Calculated properties

r2SCAN run on MnFeO2(OH)2 (Fdd2, no. 43) finished: volumetric mass density = 4.47 g/cm3, energy above the convex hull of competing phases = 19 meV per atom, cohesive energy = 4.55 eV per atom
PBE run on IrSiO4 (P-421m) finished: volumetric mass density = 8.32 g/cm3, energy above the convex hull of competing phases = 182 meV per atom, cohesive energy = 5.67 eV per atom, electronic DOS g(EF) = 0.37 per eV per atom
r2SCAN run on CrRh (Pmma) finished: volumetric mass density = 9.53 g/cm3, energy above the convex hull of competing phases = -56 meV per atom, cohesive energy = 4.62 eV per atom, electronic DOS g(EF) = 0.85 per eV per atom
rev-vdW-DF2 run on BrCl3O (P21/m, no. 11) finished: volumetric mass density = 2.53 g/cm3